LaAu$_{4}$Ga$_{3}$ (P4/mmm), neutral Au interstitial (Au$_\text{i}$), 32-atom simulation cell, with respect to the elemental phases; r²SCAN+SOC (remark: doubtful: it includes the strain energy of another functional's geometry); defect formation energy 0.14 eV
Ni5InP (P4/mmm), neutral Ni vacancy (12-fold site), 28-atom cell, from the pure elements; vdW-DF2 (remark: doubtful: it includes the strain energy of another functional's geometry); defect formation energy -0.30 eV